Calculated properties

## tetragonal ordered Ba$_{0.5}$Ca$_{0.5}$WO$_4$ (space group #82), 15 GPa
SCAN results
electron band mass: 2.14 mₑ

## trigonal ordered Ge$_{0.25}$Si$_{0.75}$C (space group #156), 10 GPa
GFN1-xTB (tight binding) results
electron band mass: 0.50 mₑ

## monoclinic PbSi$_2$N$_4$ (space group #9)
GFN1-xTB (tight binding) results
electron band mass: 0.48 mₑ

## orthorhombic Sb$_2$Se$_3$ (space group #62), biaxial ε$_∥$ = +1%, (100) plane
LDA results
remark: doubtful
electron band mass: 0.30 mₑ
observed: unstrained Sb2Se3 (Pnma): electron mass 2.2 m_e